Simulation summary

PbCdSn2Se2S2 (space group #12) by LDA (remark: doubtful: it includes the strain energy of another functional's geometry) → energy of mixing from PbCdSn2Se4 and PbCdSn2S4 in the C2/m structure 3.022 meV/atom